First-principles data

Formula, Symmetry, Case, Method, Remark, CBM depth below vacuum [eV], experiment
monoclinic Hg5SeTe4 (010), No. 8, 9.1 Å thin film, r²SCAN, "doubtful: the cells may differ in a second way, such as a distortion that only some of them made, so their differences needn't come from the stated change", 4.25, -
orthorhombic Mg3SSe2 (100), No. 71, 3.8 Å thin film, r²SCAN, -, 3.13, -
rhombohedral Mg4ZnSe5 (11-20), No. 160, 8.3 Å thin film, SCAN, -, 3.31, -
orthorhombic TeSe (010), No. 19, 6.6 Å thin film, HSE06, doubtful: this k-mesh is coarse for a metal, 3.98, -
monoclinic MgSbSe2I (100), No. 12, 6.6 Å thin film, HSE06, -, 4.40, -
monoclinic SrOsO3 (001), No. 12, 4.1 Å thin film, HSE06, -, 3.56, -
hexagonal LaPtBi (11-20), No. 186, 9.4 Å thin film, HSE06, -, 3.45, -
SrO, -, "(10-11) film, about 15 Å thick", PBEsol, -, 2.63, -
CaAl2Te4, -, "(100) film, about 12 Å thick (on the ordered crystal's own axes), with Se for the outermost Te", r²SCAN, -, 3.66, -
monoclinic BaGaSnSb3 (010), No. 11, 4.5 Å thin film, PBEsol, -, 3.35, -
Bi2Te3, R3m, "sheet, 3 layers", HSE06+D3, doubtful, 4.46, Bi2Te3 (R-3m): electron affinity 5.2 eV
Cs2MgCl4, I4/mmm, "(100) surface, 10.1 Å film", N12-SX, -, 1.14, -
trigonal In4PAsSb2 (11-20), No. 156, 11.0 Å thin film, HISS+SOC, -, 3.83, -
Cd2ZnS2Te, Cm, "(010) surface, 6.2 Å film", LDA, -, 4.08, -
triclinic NaIBr3 (001), No. 2, 16.1 Å thin film, HSE06, -, 4.59, -
monoclinic SrCa5O6 (010), No. 12, 15.4 Å thin film, r²SCAN, -, 1.15, -
K2HfH6, P-62m, "(10-10) surface, 21.7 Å film", PBEsol, -, 0.66, -
RbCdInCl6, P312, "(11-20) surface, 10.0 Å film", HISS, -, 3.60, -
PbCd2SeTe2, Cm, "(010) surface, 11.3 Å film", LDA, -, 3.88, -
trigonal BiF3 (0001), No. 165, 10.7 Å thin film, HLE16, -, 4.49, -
c-BAs (110), -, 22.0 Å thin film, LDA, -, 5.08, -
RbK2OsO4, I-4m2, "(100) surface, 9.5 Å film", HSE06, -, 3.73, -
trigonal GeI2, No. 164, "nanosheet, 1L nanosheet", HSE06, -, 3.51, -
trigonal K2CuIrH6 (11-20), No. 164, 8.4 Å thin film, LDA, -, 2.57, -